crystal; symmetry; theory; result
ScInPbCl₆; No. 149; PET-OMat-S (machine-learned potential); "shear modulus (VRH average) 4.54 GPa; Young's modulus E in the Hill approximation 12.32 GPa; elastic constant C11 29.23 GPa; elastic constant C12 19.94 GPa; elastic constant C13 9.62 GPa; elastic constant C33 12.27 GPa"
AgIn₂AsS₂; No. 119; PBEsol; "shear modulus (VRH average) 18.74 GPa; Young's modulus E in the Hill approximation 50.91 GPa; elastic constant C11 95.15 GPa; elastic constant C12 35.24 GPa; elastic constant C13 51.28 GPa; elastic constant C33 72.99 GPa"
Hf₂ZrIn₃; No. 65; PET-OMat-S (machine-learned potential); "shear modulus (VRH average) 47.50 GPa; Young's modulus E in the Hill approximation 122.4 GPa; ν_VRH 0.288; longitudinal acoustic velocity (polycrystalline average) 3.988 km s⁻¹; transverse acoustic velocity v_T in polycrystalline form 2.174 km s⁻¹; Debye temperature (elastic) 258.3 K"
ordered Hg₀.₂Cd₀.₆Zn₀.₂Te; No. 160; PET-OMat-S (machine-learned potential); "shear modulus (VRH average) 14.50 GPa; Young's modulus E in the Hill approximation 38.21 GPa; elastic constant C11 56.67 GPa; elastic constant C12 24.64 GPa; elastic constant C13 21.79 GPa; elastic constant C33 65.18 GPa"